First-principles data

[r2SCAN+rVV10] a shorted capacitor of polar (Pca21) Hf0.5Zr0.5O2 (001) between Mo(110) electrodes, 8 cation planes thick, ordered alloy, bcc Mo strained to fit the film, abrupt single-domain model, polarization counted from cubic fluorite, with Ti in place of all the outermost cations at its top interface, polarized toward the top interface, at the interface that the polarization points away from (remark: not checked against measurements): N_contacts/A for O(film)–Mo(electrode) = 18.9 per nm², closest O(film)···Mo(electrode) contact = 2.06 angstrom, mean contact distance between the film's oxygen and the electrode's molybdenum atoms = 2.18 angstrom, N_contacts/A for Zr(film)–Mo(electrode) = 13.9 per nm², closest Zr(film)···Mo(electrode) contact = 2.95 angstrom, mean contact distance between the film's zirconium and the electrode's molybdenum atoms = 3.42 angstrom